Computed values

SrNiP<sub>6</sub> in C2/m was studied in r2SCAN, where its theoretical E<sub>g</sub> equals 0.16 eV.
Within PBEsol, MnPt<sub>2</sub>Co in I4/mmm (remark: not the ground state) is found to have a theoretical E<sub>g</sub> of 0.00 eV.
C<sub>3</sub>H<sub>5</sub>NS<sub>2</sub> in P-1 (at 4.5 GPa) was studied in PBE0, where its theoretical E<sub>g</sub> equals 4.21 eV.
MnSn<sub>2</sub> in I4/mcm (uniaxial strain ε = +1.6% along [001]) was studied in PBEsol+DMFT, where its theoretical E<sub>g</sub> equals 0.00 eV.